According to r2SCAN, Ti3Sn7O20 in Cmmm (remark: without LO-TO splitting) has a maximum zone-center phonon frequency (no LO-TO splitting) of 773 cm^-1.
At the r2SCANh level, Ba3Nb5O14N in Pc (remark: without LO-TO splitting) shows a maximum zone-center phonon frequency (no LO-TO splitting) of 896 cm^-1.
According to r2SCAN, BeTiGeO5 in Pnma (remark: without LO-TO splitting) has a maximum zone-center phonon frequency (no LO-TO splitting) of 1112 cm^-1.
At the B3LYP level, CaGe3Se4 in P1 (remark: without LO-TO splitting) shows a maximum zone-center phonon frequency (no LO-TO splitting) of 211 cm^-1.
According to r2SCAN, Si3P3H in Pnma (remark: without LO-TO splitting) has a maximum zone-center phonon frequency (no LO-TO splitting) of 2241 cm^-1.
According to r2SCAN+U, Cu5V2O10 in P21/c (remark: without LO-TO splitting) has a maximum zone-center phonon frequency (no LO-TO splitting) of 983 cm^-1.
According to r2SCAN, La9Sc7O24 in P-1 (remark: without LO-TO splitting) has a maximum zone-center phonon frequency (no LO-TO splitting) of 664 cm^-1.
At the r2SCAN level, K-β-alumina (KAl11O17) (remark: without LO-TO splitting) shows a maximum zone-center phonon frequency (no LO-TO splitting) of 1083 cm^-1.
At the r2SCAN+U+rVV10 level, TaVO5 in Pnma (remark: without LO-TO splitting) shows a maximum zone-center phonon frequency (no LO-TO splitting) of 1078 cm^-1.
According to r2SCAN+rVV10, lithium indium telluride (LiInTe2) in Pna21 (remark: without LO-TO splitting) has a maximum zone-center phonon frequency (no LO-TO splitting) of 330 cm^-1.
At the r2SCANh level, CuTa3O8 in Pmma (remark: without LO-TO splitting) shows a maximum zone-center phonon frequency (no LO-TO splitting) of 943 cm^-1.
At the HSE06 level, Cu2Ti3Nb2O12 in C2 (remark: without LO-TO splitting) shows a maximum zone-center phonon frequency (no LO-TO splitting) of 970 cm^-1.